First-principles data

formula; case; functional; remark; vibrational frequency of H in the fixed host (lower of two modes across the path) [cm⁻¹]; vibrational frequency of H in the fixed host (higher of two modes across the path) [cm⁻¹]
activated complex for hydrogen diffusion into the silicon-terminated (10-12) face of TaSi2; adsorbed H at 9.8 nm⁻² (10/cell), least-bound atom only, rest left on the surface, connecting its best site in the top 2.15 Å with its best site 2.15–4.3 Å into the slab; rev-vdW-DF2; the saddle leads to a state with another adatom moved; 958; 1579